Computed values

With CHGNet 0.3.0 (machine-learned potential), we obtain for orthorhombic Ca1 Ni1 O2 (space group Pmmn, no. 59) (under an applied pressure of 2 GPa) a mean atomic volume of 11.5 Å³ per atom. With hybrid DFT (HSE06), we obtain for Al2GeO (space group I-42d) a computed E_gap of 0.00 eV.